First-principles data

- gas-phase reaction Ge(mmp)2 → Ge(mmp) + mmp, mmp: 1-methoxy-2-methyl-2-propoxo: a collision-limit estimate on ωB97M-V//PBE0-D3(BJ) (remark: not checked against measurements) log10 of an upper bound on the high-pressure rate constant in s⁻¹ (200 °C) -23.2, log10 of an upper bound on the high-pressure rate constant in s⁻¹ (300 °C) -15.4, log10 of an upper bound on the high-pressure rate constant in s⁻¹ (400 °C) -9.9
- the gas-phase reaction MoCl3(OiPr)2 → MoCl2(OiPr)2 + Cl: a collision-limit estimate on ωB97M-V//PBE0-D3(BJ) (remark: not checked against measurements) log10 of an upper bound on the high-pressure rate constant in s⁻¹ (200 °C) -11.4, log10 of an upper bound on the high-pressure rate constant in s⁻¹ (300 °C) -6.4, log10 of an upper bound on the high-pressure rate constant in s⁻¹ (400 °C) -2.9
- gas-phase reaction InHCl2 → InCl2 + H: a collision-limit estimate on CCSD(T)//PBE0-D3(BJ) (remark: not checked against measurements) log10 of an upper bound on the high-pressure rate constant in s⁻¹ (200 °C) -14.8, log10 of an upper bound on the high-pressure rate constant in s⁻¹ (300 °C) -9.4, log10 of an upper bound on the high-pressure rate constant in s⁻¹ (400 °C) -5.5
- gas-phase reaction Co(dmp)2 → Co(dmp) + dmp, dmp: 3-dimethylaminopropyl: a collision-limit estimate on PBE0-D3(BJ) (remark: not checked against measurements; a ground state's spin is unsure) log10 of an upper bound on the high-pressure rate constant in s⁻¹ (200 °C) -8.6, log10 of an upper bound on the high-pressure rate constant in s⁻¹ (300 °C) -3.1, log10 of an upper bound on the high-pressure rate constant in s⁻¹ (400 °C) 0.8
- gas-phase reaction Ga(OMe) → Ga + OMe: a collision-limit estimate on ωB97M(2)//PBE0-D3(BJ) (remark: not checked against measurements) log10 of an upper bound on the high-pressure rate constant in s⁻¹ (200 °C) -28.6, log10 of an upper bound on the high-pressure rate constant in s⁻¹ (300 °C) -20.8, log10 of an upper bound on the high-pressure rate constant in s⁻¹ (400 °C) -15.3
- gas-phase reaction GeBr2 → GeBr + Br: a collision-limit estimate on ωB97M-V//PBE0-D3(BJ) (remark: not checked against measurements) log10 of an upper bound on the high-pressure rate constant in s⁻¹ (200 °C) -19.7, log10 of an upper bound on the high-pressure rate constant in s⁻¹ (300 °C) -13.5, log10 of an upper bound on the high-pressure rate constant in s⁻¹ (400 °C) -9.2
- the gas-phase reaction GeH2(PMe3) → GeH2 + PMe3: a collision-limit estimate on ωB97M(2)//PBE0-D3(BJ) (remark: not checked against measurements) log10 of an upper bound on the high-pressure rate constant in s⁻¹ (200 °C) 1.4, log10 of an upper bound on the high-pressure rate constant in s⁻¹ (300 °C) 4.1, log10 of an upper bound on the high-pressure rate constant in s⁻¹ (400 °C) 6.0
- gas-phase reaction BCl2(OSiH3) → BCl(OSiH3) + Cl: a collision-limit estimate on ωB97M-V//PBE0-D3(BJ) (remark: not checked against measurements) log10 of an upper bound on the high-pressure rate constant in s⁻¹ (200 °C) -38.8, log10 of an upper bound on the high-pressure rate constant in s⁻¹ (300 °C) -29.1, log10 of an upper bound on the high-pressure rate constant in s⁻¹ (400 °C) -22.2
- gas-phase reaction ReBr4 → ReBr3 + Br: a collision-limit estimate on r²SCAN-D4//PBE0-D3(BJ) (remark: not checked against measurements; a ground state's spin is unsure) log10 of an upper bound on the high-pressure rate constant in s⁻¹ (200 °C) -13.3, log10 of an upper bound on the high-pressure rate constant in s⁻¹ (300 °C) -8.0, log10 of an upper bound on the high-pressure rate constant in s⁻¹ (400 °C) -4.3
- gas-phase reaction RhI → Rh + I: a collision-limit estimate on ωB97M(2)//PBE0-D3(BJ) (remark: not checked against measurements; spin-orbit coupling is treated only roughly; a ground state's spin is unsure) log10 of an upper bound on the high-pressure rate constant in s⁻¹ (200 °C) -16.9, log10 of an upper bound on the high-pressure rate constant in s⁻¹ (300 °C) -11.5, log10 of an upper bound on the high-pressure rate constant in s⁻¹ (400 °C) -7.6
- the gas-phase reaction ZnCl(NEt2) → ZnCl + NEt2: a collision-limit estimate on ωB97M(2)//PBE0-D3(BJ) (remark: not checked against measurements) log10 of an upper bound on the high-pressure rate constant in s⁻¹ (200 °C) -14.3, log10 of an upper bound on the high-pressure rate constant in s⁻¹ (300 °C) -8.5, log10 of an upper bound on the high-pressure rate constant in s⁻¹ (400 °C) -4.5
- gas-phase reaction NbCl4(hmds) → NbCl4 + hmds, hmds: bis(trimethylsilyl)amido: a collision-limit estimate on CCSD(T)//PBE0-D3(BJ) (remark: not checked against measurements) log10 of an upper bound on the high-pressure rate constant in s⁻¹ (200 °C) -13.2, log10 of an upper bound on the high-pressure rate constant in s⁻¹ (300 °C) -7.1, log10 of an upper bound on the high-pressure rate constant in s⁻¹ (400 °C) -2.9
- the gas-phase reaction BBr3(NCMe) → BBr3 + MeCN, NCMe: acetonitrile: a collision-limit estimate on PBE0-D3(BJ) (remark: not checked against measurements) log10 of an upper bound on the high-pressure rate constant in s⁻¹ (200 °C) 12.0, log10 of an upper bound on the high-pressure rate constant in s⁻¹ (300 °C) 13.1
- gas-phase reaction InCl2(NMe2) → InCl2 + NMe2: a collision-limit estimate on ωB97M(2)//PBE0-D3(BJ) (remark: not checked against measurements) log10 of an upper bound on the high-pressure rate constant in s⁻¹ (200 °C) -7.1, log10 of an upper bound on the high-pressure rate constant in s⁻¹ (300 °C) -2.4, log10 of an upper bound on the high-pressure rate constant in s⁻¹ (400 °C) 0.9
- gas-phase reaction YCp2(tBu) → YCp2 + tBu: a collision-limit estimate on ωB97M-V//PBE0-D3(BJ) (remark: not checked against measurements) log10 of an upper bound on the high-pressure rate constant in s⁻¹ (200 °C) -6.8, log10 of an upper bound on the high-pressure rate constant in s⁻¹ (300 °C) -2.0, log10 of an upper bound on the high-pressure rate constant in s⁻¹ (400 °C) 1.3
- gas-phase reaction Co(MeCp)(C2H4)2 → Co(MeCp)(C2H4) + C2H4: a collision-limit estimate on PBE0-D3(BJ) (remark: not checked against measurements; at the collision or kT/h limit) log10 of an upper bound on the high-pressure rate constant in s⁻¹ (200 °C) 13.0, log10 of an upper bound on the high-pressure rate constant in s⁻¹ (300 °C) 13.1, log10 of an upper bound on the high-pressure rate constant in s⁻¹ (400 °C) 13.1